Simulation summary

Task: estimate the r²SCAN result for Ag₃Mg₉Y [C2/m].
Answer: plasma energy in r2SCAN 4.84 eV, resistivity at 300 K of a square wire 8 nm wide in r2SCAN 25.4 μΩ cm, phonon-limited resistivity at 77 K by Ziman's formula in r2SCAN 2.79 μΩ cm, Drude lifetime of the electrons at 300 K in r2SCAN 12.7 fs, rise of the phonon-limited resistivity with temperature at 300 K in r2SCAN 0.360 % per K and ratio of the highest to the lowest resistivity by direction in r2SCAN 1.19

Task: estimate the r²SCAN result for ZrHf₂O [Cc].
Answer: plasma energy in r2SCAN 2.10 eV, resistivity at 300 K of a square wire 8 nm wide in r2SCAN 52.3 μΩ cm, phonon-limited resistivity at 77 K by Ziman's formula in r2SCAN 8.57 μΩ cm, Drude lifetime of the electrons at 300 K in r2SCAN 20.5 fs, rise of the phonon-limited resistivity with temperature at 300 K in r2SCAN 0.369 % per K and ratio of the highest to the lowest resistivity by direction in r2SCAN 2.42

Task: estimate the r²SCAN result for ScNi2Ga [Fm-3m].
Answer: plasma energy in r2SCAN 5.39 eV, resistivity at 300 K of a square wire 8 nm wide in r2SCAN 26.4 μΩ cm, phonon-limited resistivity at 77 K by Ziman's formula in r2SCAN 3.79 μΩ cm, Drude lifetime of the electrons at 300 K in r2SCAN 8.5 fs, rise of the phonon-limited resistivity with temperature at 300 K 0.351 % per K and ratio of the highest to the lowest resistivity by direction in r2SCAN 1.00

Q: What does r²SCAN give for Al₂Ti₅C₃ MAX phase?
A: The plasma energy in r2SCAN is 3.45 eV, the resistivity at 300 K of a square wire 8 nm wide in r2SCAN is 20.0 μΩ cm, the phonon-limited resistivity at 77 K by Ziman's formula in r2SCAN is 0.94 μΩ cm, the Drude lifetime of the electrons at 300 K in r2SCAN is 26.3 fs, the rise of the phonon-limited resistivity with temperature at 300 K in r2SCAN is 0.452 % per K and the ratio of the highest to the lowest resistivity by direction in r2SCAN is 7.09.

Task: estimate the r²SCAN result for Bi₈Pd₃Rh [P2/m].
Answer: plasma energy in r2SCAN 4.61 eV, resistivity at 300 K of a square wire 8 nm wide in r2SCAN 36.1 μΩ cm, phonon-limited resistivity at 77 K by Ziman's formula in r2SCAN 5.24 μΩ cm, Drude lifetime of the electrons at 300 K in r2SCAN 9.5 fs, rise of the phonon-limited resistivity with temperature at 300 K in r2SCAN 0.343 % per K and ratio of the highest to the lowest resistivity by direction in r2SCAN 1.69

Task: estimate the r²SCAN result for Th2CoC [Cmcm].
Answer: plasma energy in r2SCAN 3.75 eV, resistivity at 300 K of a square wire 8 nm wide in r2SCAN 41.1 μΩ cm, phonon-limited resistivity at 77 K by Ziman's formula in r2SCAN 8.13 μΩ cm, Drude lifetime of the electrons at 300 K in r2SCAN 7.4 fs, rise of the phonon-limited resistivity with temperature at 300 K 0.363 % per K and ratio of the highest to the lowest resistivity by direction in r2SCAN 11.75

Task: estimate the r²SCAN result for RuTm₃ [Pnma].
Answer: plasma energy in r2SCAN 1.92 eV, resistivity at 300 K of a square wire 8 nm wide in r2SCAN 121.7 μΩ cm, phonon-limited resistivity at 77 K by Ziman's formula 23.66 μΩ cm, Drude lifetime of the electrons at 300 K in r2SCAN 12.0 fs, rise of the phonon-limited resistivity with temperature at 300 K in r2SCAN 0.343 % per K and ratio of the highest to the lowest resistivity by direction in r2SCAN 1.53

Task: estimate the r²SCAN result for BiSc₂Se [R3̄m].
Answer: plasma energy in r2SCAN 3.64 eV, resistivity at 300 K of a square wire 8 nm wide in r2SCAN 57.8 μΩ cm, phonon-limited resistivity at 77 K by Ziman's formula in r2SCAN 7.29 μΩ cm, Drude lifetime of the electrons at 300 K in r2SCAN 8.1 fs, rise of the phonon-limited resistivity with temperature at 300 K in r2SCAN 0.359 % per K and ratio of the highest to the lowest resistivity by direction 1.69